[DFT-HSE06] intermetallic Mn2Fe3Co2 (space group Cm, monoclinic), sheared by +3.6% between the [010] and [001] axes: density of states within about 0.2 eV of the Fermi energy = 0.274 states/eV per atom, degree of spin polarisation around E_F = -30.79 %, maximum local spin moment = 3.578 μB
[r2SCAN+D3(BJ)] Ca3CuN2O (space group P4/mmm, tetragonal), +3% [001] uniaxial strain, lateral dimensions fixed: density of states within about 0.2 eV of the Fermi energy = 0.542 states/eV per atom, energy difference ΔE with respect to the unstrained lattice = 9.414 meV per atom, tension-positive uniaxial stress = 6.477 GPa
[TPSS] strontium iridium oxide Sr3IrO6 (space group Fm-3m, cubic): density of states within about 0.2 eV of the Fermi energy = 0.238 states/eV per atom, degree of spin polarisation around E_F = 43.60 %, maximum local spin moment = 1.559 μB
[DFT-r2SCAN] silver indium hydride AgIn2H7 (space group R-3m, rhombohedral): density of states within about 0.2 eV of the Fermi energy = 0.208 states/eV per atom
[WC] CdCu2O3 (space group Cmmm): density of states within about 0.2 eV of the Fermi energy = 0.318 states/eV per atom
[DFT-r2SCAN] FeNi2Au (space group R-3m), -1.5% biaxial strain in the (0001) plane: density of states within about 0.2 eV of the Fermi energy = 0.883 states/eV per atom, average Fermi velocity = 3.806 10⁵ m/s, degree of spin polarisation around E_F = -68.53 %, maximum local spin moment = 3.075 μB
[DFT-PBEsol] barium platinum nickel oxide Ba2PtNiO6 (space group Fm-3m, cubic): density of states within about 0.2 eV of the Fermi energy = 0.771 states/eV per atom, degree of spin polarisation around E_F = -71.97 %, maximum local spin moment = 1.658 μB
[vdW-DF3-opt2] intermetallic Pt3Pd2Cu (space group P-3m1, trigonal): density of states within about 0.2 eV of the Fermi energy = 1.549 states/eV per atom
[DFT-r2SCAN] intermetallic Y2IrPd3 (space group R-3m, rhombohedral): density of states within about 0.2 eV of the Fermi energy = 0.724 states/eV per atom
[DFT (LDA)] intermetallic Ti5Ga3 (space group Cmmm, orthorhombic): density of states within about 0.2 eV of the Fermi energy = 0.940 states/eV per atom
[v2-sregTM] intermetallic RhNi7 (space group Fm-3m, cubic), (001) in-plane biaxial strain of -0.8%: density of states within about 0.2 eV of the Fermi energy = 1.326 states/eV per atom, degree of spin polarisation around E_F = -67.99 %, maximum local spin moment = 0.815 μB
[optB86b-vdW] intermetallic TiTaRu2Ga4 (space group P4mm, tetragonal): density of states within about 0.2 eV of the Fermi energy = 0.700 states/eV per atom